{"formula": "AlHF2 adsorbed on the Mo(110) surface", "xc": "rev-vdW-DF2", "remark": "a bond is so stretched that an adsorbate may be little more than its pieces", "minimum bond length from adsorbed-species aluminum to surface molybdenum [Å]": 2.67, "minimum bond length from adsorbed-species fluorine to surface molybdenum [Å]": 2.26, "minimum bond length from adsorbed-species hydrogen to surface molybdenum [Å]": 1.86, "length of the longest Al-F bond within the adsorbed species [Å]": 1.76}